Simulation summary

We ran GGA-PBEsol on cubic GeS (Fm-3m) (at 2 GPa) and found that its unit-cell parameter a is 5.289 Å, its volumetric mass density is 4.699 g/cm^3 and its avg. NN distance r_NN is 2.645 Å. Experiment gives GeS (amorphous) at ambient pressure a density of 3.31 g/cm³ (freshly precipitated powder). We ran r2SCAN+D3(BJ) on PtSnSSe3 (P3m1) and found that its unit-cell parameter a is 3.729 Å, its c is 11.51 Å, its volumetric mass density is 6.985 g/cm^3 and its avg. NN distance r_NN is 2.569 Å. When Cd3Zr (Pm-3m) is calculated with GGA-PBE, the unit-cell parameter a is 4.427 Å, the volumetric mass density is 8.199 g/cm^3 and the avg. NN distance r_NN is 3.131 Å. When Zn6STe5 (P-4m2) is calculated with r²SCAN, the unit-cell parameter a is 4.247 Å, the c is 17.89 Å, the volumetric mass density is 5.468 g/cm^3 and the avg. NN distance r_NN is 2.580 Å.